First-principles data

Task: estimate the HSE06 result for substitutional palladium in C in Fd-3m (charge -1, spin 3/2, about Td symmetry, nucleus: C with 4 C at 1.54 Å, 4.62 Å from the atom with the most spin, mean of 4 alike).
Answer: principal ¹³C hyperfine coupling constant of smallest magnitude 1.47 MHz, middle principal component of the carbon-13 HFC tensor (ordered by magnitude) 1.47 MHz, A(¹³C) principal value (largest in magnitude) 1.83 MHz and core-polarization correction to the ¹³C Fermi-contact hyperfine coupling -0.01 MHz

Task: estimate the HSE06 result for a pair made of a substitutional fluorine impurity at the carbon site and a substitutional scandium impurity at the silicon site in 4H-SiC (4H polytype, charge +1, spin 1/2, on the hexagonal site of C and the quasi-cubic site of Si, about Cs symmetry, nucleus: C with 4 Si at 1.86 to 1.90 Å, 1.86 Å from the atom with the most spin, mean of 2 alike).
Answer: principal ¹³C hyperfine coupling constant of smallest magnitude 2.47 MHz, middle principal component of the carbon-13 HFC tensor (ordered by magnitude) 2.57 MHz, A(¹³C) principal value (largest in magnitude) 13.9 MHz and core-polarization correction to the ¹³C Fermi-contact hyperfine coupling -2.97 MHz